First-principles data

InC (P63/mmc) / PW91 / lowest optical phonon frequency at Γ (imaginary shown as negative) 63.95 1/cm
tetragonal cesium yttrium cadmium nitride CsYCdN2 (No. 115) / PET-MAD-S 1.6 (machine-learned potential) / lowest optical phonon frequency at Γ (imaginary shown as negative) 41.02 1/cm
trigonal ordered Cd0.5Hg0.5Te (No. 156), +0.5% uniaxial deformation along [11-20] / Stillinger-Weber (force field) / lowest optical phonon frequency at Γ (imaginary shown as negative) 45.23 1/cm
orthorhombic silver copper nickel antimonide Ag3Cu2NiSb2 (No. 38) / PET-OMat-S (machine-learned potential) (remark: doubtful: it relaxed to a cell whose proportions differ from the given one's by over 8%) / lowest optical phonon frequency at Γ (imaginary shown as negative) 18.94 1/cm